Simulation summary

Within r2SCAN+rVV10 with HSE06 band edges, SiO₂ (101̄0) [P3₂21] on top of GaN (101̄0) [P6₃mc] is found to have a valence offset (film less substrate) of -1.56 eV and a conduction offset (film less substrate) of 3.10 eV. As measured, the interface of GaN with SiO2 has a valence band offset of 2 eV (GaN's edge is the higher, plasma oxidation of Si, XPS) and a conduction band offset of 3.6 eV (SiO2's edge is the higher, plasma oxidation of Si, XPS).
Within r2SCAN+rVV10 with HSE06 band edges, KPrTe₂ (101̄4) [R3̄m] on top of Ca₂Sn (100) [Pnma] (remark: 4f levels left out) is found to have a valence offset (film less substrate) of -1.70 eV and a conduction offset (film less substrate) of -0.47 eV.
GeO₂ (110) [P4₂/mnm] on top of GaSb (110) [F4̄3m] was studied in r2SCAN+rVV10 with HSE06 band edges, where its valence offset (film less substrate) equals -3.67 eV and its conduction offset (film less substrate) equals -0.54 eV.
GaP (110) [F4̄3m] on top of ZnSe (110) [F4̄3m] was studied in r2SCAN+rVV10 with HSE06 band edges, where its valence offset (film less substrate) equals 0.40 eV.